Formula; Symmetry; Case; Functional; Remark; Formation energy [eV]
PtGa; P213; neutral gallium monovacancy, 32-atom supercell, Ga-rich conditions; PET-OMat-S (machine-learned potential); -; 1.70
Y2O3; R-3c; neutral interstitial lithium atom, 30-atom supercell, Y-rich conditions; PBE; doubtful: it includes the strain energy of another functional's geometry; 2.20
Sr2CaF6; P-3m1; neutral strontium antisite on the calcium site, 36-site supercell, all Δμ = 0 relative to the elemental phases; LDA; -; 0.03
γ-MoC; P-6m2; neutral N interstitial, 36-atom cell, Mo-rich; PBE; -; 3.45